crystal, system, theory, remark, energy of reaction for ligand uptake [eV]
β-phase ZrF4(100), "reaction Zr(CH3)2* + F* + Al(CH3)3(g) → Zr(CH3)3* + AlF(CH3)2(g) at a top Zr atom (originally bonded to 6 F), 1.54 nm² slab cell", rev-vdW-DF2//r2SCAN+rVV10, not checked against measurements, 0.94